With HSE06 hybrid DFT, we obtain for AgNaS [P6₃/mmc] a calculated band gap of 0.97 eV.
Calculations on CdNaP [F4̄3m] with HSEsol yield a calculated band gap of 0.87 eV.
Calculations on Pt2CdGa [P4/mmm] with HSE06 hybrid DFT yield a calculated band gap of 0.00 eV.
With HSE06 hybrid DFT, we obtain for BaRhO2 [Cmcm] (remark: doubtful: the run may have ended in a false, metastable or unconverged electronic or spin state) a calculated band gap of 0.00 eV.